Calculated properties

formula	symmetry	case	functional	remark	substitution energy [eV]
m-LaVO4	-	Cd-for-vanadium substitution, 1-in-4 replacement	HSE	-	11.90
rocksaline MgMoN2	-	Fe-for-Mo substitution, 1-in-8 replacement	r2SCAN+rVV10	-	3.93
rhombohedral HgZn5S4Te2	R3	Sb-for-S substitution (site 1 of 2), 1-in-8 replacement	r²SCAN	-	2.41
monoclinic In3GaAs3Sb	Pm	Hf-for-In substitution (next to 2 As and 2 Sb), 1-in-12 replacement	SOGGA	doubtful	0.51
tetragonal Fr2ZnF4	I4/mmm	O-for-F substitution (next to 1 Zn), 1-in-20 replacement	GGA-PBEsol	-	3.97
NiAl7	Fm-3m	Cu substituting for Ni, 1 in 4	GGA-PBEsol	-	0.58
tetragonal LaAuIn5	P4/mmm	Cd-for-In substitution (12-fold site), 1-in-20 replacement	SevenNet-l3i5 (machine-learned potential)	-	0.08
V4AlS8	F-43m	Se substituting for S (4-fold site), 1 in 16	GGA-PBEsol	-	0.45
rhombohedral Sc4Ir2In	R-3m	Pd-for-Ir substitution, 1-in-8 replacement	BEEF-vdW	doubtful: it includes the strain energy of another functional's geometry	0.44
orthorhombic TaPd2	Immm	Sb-for-Ta substitution, 1-in-9 replacement	PET-OMAD-S (machine-learned potential)	-	0.70
fergusonite YNbO4	C2/c	Pd-for-Nb substitution, 1-in-8 replacement	MACE-MPA-0 (machine-learned potential)	-	9.77
Y2Mn3FeSi4	P-4m2	Co substituting for Fe, 1 in 4	GGA-PBEsol	-	-0.26
delta′-SrSiO3	-	Se-for-O substitution (site 3 of 6), 1-in-24 replacement	SevenNet-l3i5 (machine-learned potential)	-	5.06
triclinic HfAt4	P-1	Zr-for-Hf substitution, 1-in-6 replacement	GGA-PBEsol	doubtful: it includes the strain energy of another functional's geometry	-0.17
monoclinic Ga3NPAs	Cm	Sb-for-As substitution (site 1 of 2), 1-in-6 replacement	mBEEF	doubtful: it includes the strain energy of another functional's geometry	1.17
TaAs	I41md	V substituting for Ta, 1 in 18	rev-vdW-DF2	doubtful: it includes the strain energy of another functional's geometry	0.31